Compound	Case	Theory	Remark	Result
clean Mo(110)	bis(cyclopentadienyl)ruthenium adsorbed, 1.12 nm² cell	optB88-vdW//r²SCAN+rVV10	not checked against measurements; crowded by its periodic images; the adsorbed molecule has a nearly broken bond	adsorption energy for molecular (undissociated) adsorption, negative if favourable -3.51 eV
VCp2 adsorbed on α-cristobalite SiO2(101) with 4.9 single silanols per nm²	coverage 0.61 per nm², intact	rev-vdW-DF2//r²SCAN+rVV10	the same calculation in r2SCAN+rVV10 missed its lab check	adsorption energy, negative when adsorption is favourable -0.59 eV